First-principles data

With r2SCAN+rVV10, we obtain for B-doped rutile TiO$_{2}$ with 2 B replacing Ti and 1 O vacancy per 12 formula units (lowest arrangement found, stress-free, space group P1, the ideal rutile cell's axes a ≤ b) (remark: not checked against measurements; the rutile cell is partly reconstructed; the rutile cell can't hold a distortion that may lower it) an a-axis length of 4.521 Å, a length of lattice vector b of 4.669 Å, a c of 2.905 Å, a cell volume per formula unit of 30.65 Å³ and a max(abs(α − 90°), abs(β − 90°), abs(γ − 90°)) of 0.5 degrees.

With r2SCAN+rVV10, we obtain for a short-circuited ZrB$_{2}$(0001)/ZrO$_{2}$(001)/ZrB$_{2}$(0001) capacitor with a polar Pca2_1 film and B-terminated electrodes (8 cation planes thick, AlB2-type ZrB2 strained to fit the film, abrupt single-domain model, polarization counted from cubic fluorite, planes counted from the interface that the polarization points away from) (remark: not checked against measurements) a layer-resolved density of states at E$_{F}$ for cation layer 7 of 0.0026 per eV per cation and a layer-resolved density of states at E$_{F}$ for cation layer 8 of 0.057 per eV per cation.

Calculations on Fe on Mo's site beside an adatom of H in free-standing monolayer 2H-MoS2 with r2SCAN+rVV10 (remark: a lower bound, as the guest's own compounds aren't counted; not checked against measurements) yield an E$_{form}$ (neutral, Mo-rich, Fe ref. bcc Fe, H ref. H$_{2}$ gas) of 3.49 eV and an E$_{form}$ (neutral, S-rich, Fe ref. bcc Fe, H ref. H$_{2}$ gas) of 0.72 eV.

With HSE06, we obtain for Re on Si's site in α-quartz SiO2 in P3221 (net spin 1 μB at charge +2 and 2 μB at charge +1) a double donor level (2+/1+) above E$_{v}$ of 1.58 eV and a double donor level (2+/1+) below E$_{c}$ of 6.25 eV.

With HSE06, we obtain for near-interfacial O_i defect in an a-HfO$_{2}$/a-In$_{3}$GaZn$_{2}$O$_{8}$ stack (5.9 Å into the amorphous HfO2 from interface 1, bonded to 2 Hf + 1 O at charge +2, bonded to 3 Hf at charge -2) (remark: one site in one model) a total spin moment in charge state 0 of 0.00 μB, a distance from the O atom to its nearest bonded neighbour, O, charge state 0 of 1.453 Å and an atomic charge of O in the intrinsic atomic orbital basis, charge state 0 of -0.41 e.

With r2SCAN, we obtain for a Zn atom (bonded to 4 O at 1.91 to 2.00 Å) in amorphous In-Ga-Zn oxide (In:Ga:Zn = 4:2:3) (defect-free, quenched sample 2) (remark: such values missed their lab check; a learned potential made the glass) a ⁶⁷Zn NQCC (C_Q) of 20.0 MHz and an EFG asymmetry parameter η of 0.40.

With ωB97M-V//ωB97X-D3(BJ), we obtain for gaseous MnCp(NH2) (name: amido(cyclopentadienyl)manganese) a ΔE$_{relax}$ (cation, neutral geometry → cation geometry) of -0.22 eV and an energy change of the anion on relaxation from the neutral geometry of -0.14 eV.

Calculations on the gas-phase dissociation ZrCl4(OH2)⁻ → ZrCl3(OH2)⁻ + Cl with ωB97M-V//ωB97X-D3(BJ) (remark: not checked against measurements; a ground state's spin is unsure) yield a 0 K dissociation energy of 5.14 eV.

With r2SCAN on r2SCAN+rVV10 geometries, we obtain for an F atom (in F3S; bonded to S; one of 3 alike) of reacted SF6 (split into F3S (on Rh) and 3 × F (on Rh)) on bare Rh(111) surface (coverage 1.01 per nm²) (remark: other products may be lower) a Bader atomic charge q(F) in the electronic ground state of -0.67 e, a final-state Bader charge of F, including the core-hole charge of 0.01 e, a ΔN$_{Bader}$ of the adsorbate (core-hole state minus ground state, overestimates charge transfer) of 0.59 and a max–min spread in initial-state F 1s chemical shifts among like atoms of 0.10 eV.

Calculations on an O atom (bonded to 3 Ga; 3.21 Å from the defect) at interstitial H (charge -1; as a hydroxyl; nearest metals Ga at 2.5 Å, Ga at 2.5 Å, Ga at 2.8 Å, Ga at 3.0 Å and Ga at 3.0 Å) in Ga$_{2}$O$_{3}$ in the amorphous state with LAK on r2SCAN geometries (remark: such values missed their lab check; a learned potential made the glass; metals trap two of the electrons, and in HSE06 such forms are almost never as stable as charge +1; includes a lasting rearrangement of the glass) yield a C_Q(¹⁷O) of 6.17 MHz.

With PBEsol on r2SCAN+rVV10 geometries, we obtain for an unsupported 6-cation-layer (100) slab cleaved from ferroelectric o-ZrO$_{2}$ (Pca21) (polar axis c, with 2 HF taken up on each face per 26 Å² cell) (remark: not checked against measurements; sensitive to the arrangement of H) a vacuum-level difference ΔE$_{vac}$ between the two sides (absolute value) of 0.00 eV.

With HISS, we obtain for F_O in amorphous In-Ga oxide (In:Ga = 1:2) (at an O site originally bonded to Ga at 1.86 Å, Ga at 1.87 Å, Ga at 2.06 Å, Fermi level at the conduction band minimum, against ½F2 and ½O2) (remark: a learned potential made the glass; not checked against measurements; one site in one model) a formation energy at charge +1 of -0.29 eV.

Calculations on bulk InAs (F-43m) in which Zn substitutes for 6.25% of the In (N_Zn = 1.1×10²¹ cm⁻³) (periodic array of neutral dopants, at the undoped r2SCAN+rVV10 lattice, site symmetry -43m) with r2SCAN (remark: not checked against measurements) yield a mean NN distance d$_{NN}$ of Zn of 2.483 Å, a distance of Zn from the ideal lattice position of 0.00 Å and an average first-nearest-neighbor (1NN) distance at the host site prior to substitution of 2.634 Å.

Calculations on GaN (wurtzite), Gd content 16.7% of cation sites (stress-free, one quasi-random Ga40Gd8N48 cell) with r2SCAN (remark: the same calculation in r2SCAN+rVV10 missed its lab check) yield a high-frequency relative permittivity ε$_{∞}$ perpendicular to c of 5.87 and an ε∞ (E ∥ c) of 5.97.

With r2SCAN+rVV10, we obtain for an unsupported 8-cation-layer Hf$_{0.5}$Zr$_{0.5}$O$_{2}$ (112) slab cleaved from the tetragonal P42/nmc phase (indexed on a 3.6 × 3.6 × 5.2 Å cell, Hf and Zr in alternate planes, at -3% biaxial strain, bare) (remark: not checked against measurements) an E$_{rel}$ of the parent bulk at equal strain (ref. unstrained bulk m-phase, P21/c) of 159.2 meV per cation.

With r2SCAN with spin–orbit coupling + Boltzmann transport with a constant mean free path, we obtain for Heusler Ni$_{2}$CuSn (r2SCAN structure) (remark: the same calculation in r2SCAN missed its lab check; the lattice has imaginary phonons at 295 K in one or more functionals) a 1/(e·abs(mean R$_{H}$)) at 295 K of 71.7 ×10²² cm⁻³ and a μ$_{H}$/λ at 295 K (mean free path λ in nm) of 0.122 cm²/Vs.

Calculations on the reaction HfCpCl3 → C5H4Cl3Hf* + H* (by C-H scission; HfCpCl3 = trichloro(cyclopentadienyl)hafnium) at a full inhibitor layer of acetic acid (bound by AcOH → C2H3O2* + ½ H2; 7.6 per nm²), less one molecule per cell, on pristine Ru(0001) (1.57 nm² cell, gas at 10 Pa) with transition-state theory on rev-vdW-DF2//r2SCAN+rVV10 (remark: not checked against measurements; with estimated vibrations) yield a base-10 logarithm of the unimolecular rate constant from the adsorbed state in s⁻¹ at 250 °C of -2.9.

Calculations on LuNi$_{2}$Al$_{3}$ in P6/mmm (r2SCAN structure) with LAK yield a Sharvin conductance per unit area through the (0001) plane of 0.488 ×10¹⁵ S/m², a Sharvin conductance per unit area through the (10$\bar{1}$0) plane of 0.416 ×10¹⁵ S/m², a Sharvin conductance per unit area through the (11$\bar{2}$0) plane of 0.414 ×10¹⁵ S/m² and a Sharvin conductance per unit area through the (10$\bar{1}$1) plane of 0.501 ×10¹⁵ S/m².

With B2GP-PLYP-D3(BJ)//ωB97X-D3(BJ), we obtain for the gas-phase dissociative electron attachment e⁻ + WF5(SMe) → WF5 + SMe⁻ (remark: not checked against measurements) a 0 K thermochemical limit for the reaction of 0.76 eV.

With scalar-relativistic MP2, we obtain for a single gas-phase pair of neutral Kr and Tc atoms (lowest electronic state found, relative to the separate atoms) (remark: not checked against measurements) an interaction energy ΔE$_{int}$ at 0.45 Å of 3260.6 eV, an interaction energy ΔE$_{int}$ at 0.5 Å of 2323.0 eV, an interaction energy ΔE$_{int}$ at 0.6 Å of 1262.9 eV, an interaction energy ΔE$_{int}$ at 0.7 Å of 751.5 eV, an interaction energy ΔE$_{int}$ at 0.8 Å of 471.1 eV and an interaction energy ΔE$_{int}$ at 0.9 Å of 300.7 eV.

With LDA, we obtain for rutile TiO$_{2}$ codoped with 1 Ta_Ti and 1 N_O per 16 f.u. (lowest arrangement found, stress-free, space group Cm, the ideal rutile cell's axes a ≤ b) (remark: the same calculation in PBEsol on the r2SCAN+rVV10 structure missed its lab check) an optical relative permittivity parallel to a of 7.46, a bb component of the electronic dielectric tensor of 7.46 and an optical permittivity ε$_{∞}$ along c of 8.83.

Calculations on the reaction N-H* + Ru(EtCp)2 → N-Ru(EtCp)* + EtCpH (Ru(EtCp)2 = bis(ethylcyclopentadienyl)ruthenium) at a full inhibitor layer of pivalic acid (bound by tBuCOOH + NH2* → C5H9O2* + NH3; 3.4 per nm²), less one molecule per cell, on NH$_{2}$/NH-terminated amorphous Si$_{3}$N$_{4}$ (4.3 NH$_{2}$/nm², 4.3 NH/nm²) (1.16 nm² cell, gas at 10 Pa) with transition-state theory on r2SCAN+rVV10 (remark: not checked against measurements; a higher saddle may lie on the way; its edge-sharing tetrahedra may be unusually reactive; one patch of a glass that a learned potential made; the slab has a lower form; with estimated vibrations) yield a log10 of the net rate per site in s⁻¹ at 150 °C, ignoring competing reactions of -39.6, a log10 of the net rate per site in s⁻¹ at 250 °C, ignoring competing reactions of -32.3 and a log10 of the net rate per site in s⁻¹ at 350 °C, ignoring competing reactions of -27.4.

Calculations on SrCu2Si2 in I4/mmm (averaged over orientations, single crystal with fully diffuse surfaces) with PBEsol + a Boltzmann size-effect model (remark: not checked against measurements; its bulk resistivity comes from a calculation that missed its lab check) yield an electrical resistivity at T = 295 K for a square cross-section interconnect line with 5 nm width of 34.0 μΩ·cm, an electrical resistivity at T = 295 K for a square cross-section interconnect line with 10 nm width of 21.8 μΩ·cm, an electrical resistivity at T = 295 K for a square cross-section interconnect line with 20 nm width of 15.6 μΩ·cm and an electrical resistivity at T = 295 K for a square cross-section interconnect line with 50 nm width of 11.9 μΩ·cm.

With PBEsol on r2SCAN geometries, we obtain for an interstitial Al in fluorinated silica glass (SiOF) containing 7% F (charge +1, Fermi level at mid-gap, mean over cells' lowest sites) (remark: not checked against measurements; the glass is a bond-switching model) a formation energy with μ_Al = E(bulk Al) of 1.35 eV and a solution energy relative to an isolated Al atom of -2.46 eV.